r2SCAN+rVV10 predicts that a 3-atom Sn cluster on monolayer 1T-PtSe2 (lowest form found, unreacted with the surface) (remark: this method missed its lab check) has a binding energy per atom against isolated adatoms (positive if bound) of 0.87 eV, an energy to detach one atom as an isolated adatom of 1.54 eV and a binding energy per atom against free atoms (positive if bound) of 2.50 eV.